Calculated properties

Within r²SCAN+rVV10, FrAlSe2 (C2/c) is found to have an energy above the convex hull of 0.0 meV atom⁻¹, a D$_{calc}$ of 4.91 g cm⁻³ and a spin-orbit-corrected formation energy per atom of -1.358 eV atom⁻¹.